When an ordered monolayer of the sulfonic acid C4H10O3S (R-SO3H → RSO3* + ½ H2, R = butyl) on pristine Cu(111) (grafting density 5.21 molecules/nm², 2 per simulation cell) is calculated with rev-vdW-DF2 (remark: this kind of calculation missed its lab check; such changes were mostly too negative), the ΔWF upon coating is -0.53 eV.
When an ordered monolayer of the carboxylic acid C9H18O2 (R-COOH → RCOO* + H*, R = octyl, H* on a surface anion) on pristine anatase TiO2(101) (grafting density 2.58 molecules/nm², 1 per simulation cell) is calculated with rev-vdW-DF2 (remark: this kind of calculation missed its lab check; such changes were mostly too negative), the work function shift relative to the uncoated surface, from the vacuum potential step in the absence of band bending is -1.35 eV.
We ran BEEF-vdW on rev-vdW-DF2 geometries on an ordered monolayer of the thiol C10H5F17S (R-SH → RS* + ½ H2, R = 1H,1H,2H,2H-perfluorodecyl) on pristine Ag(111) (grafting density 2.78 molecules/nm², 1 per simulation cell) (remark: this kind of calculation missed its lab check; without the metal adatoms that real thiolates bind; such changes were mostly too negative) and found that its ΔWF upon coating is 0.56 eV.
When an ordered monolayer of the alkyne C12H5F17 (R-C≡CH → RCC* + ½ H2, R = 1H,1H,2H,2H-perfluorodecyl) on pristine Mo(110) (grafting density 2.38 molecules/nm², 1 per simulation cell) is calculated with rev-vdW-DF2 (remark: this kind of calculation missed its lab check; such changes were mostly too negative), the ΔWF upon coating is 0.02 eV.
We ran optB88-vdW on rev-vdW-DF2 geometries on an ordered monolayer of the phosphonic acid C4H11O3P (R-PO(OH)2 → RPO3H* + H*, R = butyl, H* on a surface anion) on pristine (-111) facet of monoclinic-phase ZrO2 (grafting density 4.51 molecules/nm², 2 per simulation cell) (remark: this kind of calculation missed its lab check; such changes were mostly too negative; a proton has passed between the heads, so the equation gives their average form) and found that its work function shift relative to the uncoated surface, from the vacuum potential step in the absence of band bending is -1.19 eV.
When an ordered monolayer of the phosphonic acid C12H11O3P (R-PO(OH)2 → RPO3H* + H*, R = biphenyl-4-yl, H* on a surface anion) on bare α-Al2O3(0001) slab (grafting density 2.56 molecules/nm², 1 per simulation cell) is calculated with rev-vdW-DF2 (remark: this kind of calculation missed its lab check; such changes were mostly too negative; protons moved, so the layer isn't quite the equation's product; includes a rearrangement of the surface), the work function shift relative to the uncoated surface, from the vacuum potential step in the absence of band bending is -0.65 eV.
When an ordered monolayer of the carboxylic acid C13H10O2 (R-COOH → RCOO* + H*, R = biphenyl-4-yl, H* on a surface anion) on clean Cu2O(111) surface (grafting density 4.84 molecules/nm², 3 per simulation cell) is calculated with BEEF-vdW on rev-vdW-DF2 geometries (remark: this kind of calculation missed its lab check; such changes were mostly too negative; a non-stoichiometric surface may be more stable; not every molecule is bonded to the surface; protons moved, so the layer isn't quite the equation's product; includes a rearrangement of the surface), the work function shift relative to the uncoated surface, from the vacuum potential step in the absence of band bending is -1.92 eV.
We ran rev-vdW-DF2 on an ordered monolayer of the carboxylic acid C13H10O2 (R-COOH → RCOO* + ½ H2, R = biphenyl-4-yl) on pristine Ru(0001) (grafting density 4.54 molecules/nm², 2 per simulation cell) (remark: this kind of calculation missed its lab check; such changes were mostly too negative) and found that its ΔWF upon coating is -2.00 eV.
When an ordered monolayer of the alkyne C12H5F17 (R-C≡CH → RCC* + ½ H2, R = 1H,1H,2H,2H-perfluorodecyl) on pristine W(110) (grafting density 2.83 molecules/nm², 1 per simulation cell) is calculated with BEEF-vdW on rev-vdW-DF2 geometries (remark: this kind of calculation missed its lab check; such changes were mostly too negative), the ΔWF upon coating is 0.43 eV.
When an ordered monolayer of the alcohol C8H18O (R-OH → RO* + H*, R = octyl, H* on a surface anion) on pristine (001) facet of monoclinic-phase HfO2 (grafting density 3.79 molecules/nm², 1 per simulation cell) is calculated with BEEF-vdW on rev-vdW-DF2 geometries (remark: this kind of calculation missed its lab check; such changes were mostly too negative), the work function shift relative to the uncoated surface, from the vacuum potential step in the absence of band bending is -1.35 eV.
We ran optB88-vdW on rev-vdW-DF2 geometries on an ordered monolayer of the phosphonic acid C12H27O3P (R-PO(OH)2 → RPO3* + H2, R = dodecyl) on pristine Co(0001) (grafting density 3.17 molecules/nm², 1 per simulation cell) (remark: this kind of calculation missed its lab check; such changes were mostly too negative; noisy by about 0.05 eV) and found that its ΔWF upon coating is -1.01 eV.
When an ordered monolayer of the alkene C10H20 (Si-H* + R-CH=CH2 → Si-CH2CH2R*, R = octyl) on H/Si(111) (1 ML, on-top sites) (grafting density 3.13 molecules/nm², 2 per simulation cell) is calculated with rev-vdW-DF2 (remark: this kind of calculation missed its lab check; such changes were mostly too negative), the work function shift relative to the uncoated surface, from the vacuum potential step in the absence of band bending is -0.68 eV.